First-principles data

hydroxylated α-cristobalite SiO₂(101) with 4.9 single silanols per nm², etch step (*CH2)(*O)2SiF + CH3F(g) → (*O)2SiF2 + *CH2(CH3) (CH3F breaking the Si-C back bond; CH2 in place of one of the site's O neighbours), 1.63 nm² cell | r²SCAN+rVV10 | Bader charge of the reacting Si atom at the transition state: 3.29 e | Bader charge of the reacting F atom at the transition state: -0.77 e
β-Si3N4(0001) with 6.0 F and 6.0 NH per nm², etch step (*N)2(*NH)SiF + HF(g) + H2O(g) → (*N)2SiF2···*NH2 + H2O(g) (HF adding across the Si-N back bond (to *NH), with H2O as the proton's relay), 1.50 nm² cell | r²SCAN+rVV10 (remark: charges from the smooth valence density) | Bader charge of the reacting Si atom at the transition state: 3.18 e | Bader charge of the reacting N atom at the transition state: -1.90 e | Bader charge of the reacting F atom at the transition state: -0.85 e | Bader charge of the reacting O atom at the transition state: -1.29 e